Task: estimate the RPBE result for interstitial H at the coincidence interface of B20 CoSi(001) with Ti(0001) (one solute atom per 1.15 nm², with Ti strained 3.4% and -0.5% to fit a 6:15 surface-cell match at 0° rotation) (remark: the same calculation in r2SCAN missed its lab check; an idealized interface, with no sites tried inside the Ti; the partner has distorted; the interface was relaxed in a higher electronic state; the conductor would break within itself first).
Answer: Rice-Wang change in the work of separation per solute atom (negative if embrittling) (solute on the CoSi fracture surface) 0.44 eV

Q: What does DFT-PBEsol give for interstitial N at the coincidence interface of RuAl(110) with N-terminated TiN(111) (areal solute density 1/1.64 nm⁻², commensurate 13:21 surface cells, θ = 11.3°, ε(TiN) = 1.7%, -1.2%) (remark: the same calculation in r2SCAN missed its lab check; an idealized interface, with no sites tried inside the TiN)?
A: The Rice-Wang change in the work of separation per solute atom (negative if embrittling) (solute on the RuAl fracture surface) is -1.21 eV.

Task: estimate the RPBE result for C at the Σ7 (111) twist grain boundary in fcc Cu (one solute atom per 1.16 nm²) (remark: only its sign in r2SCAN was checked against measurements).
Answer: Rice-Wang change in the work of separation per solute atom (negative if embrittling) (solute left where the cleavage finds it) 0.67 eV

Q: What does DFT (r2SCAN) give for C-doped Σ11 (113)[1-10] symmetric tilt grain boundary in bcc Mo (one impurity atom per 0.99 nm²) (remark: only its sign was checked against measurements)?
A: The Rice-Wang change in the work of separation per solute atom (negative if embrittling) (solute left where the cleavage finds it) is 0.87 eV and the change in the work of separation per area (solute left where the cleavage finds it) is 0.14 J/m².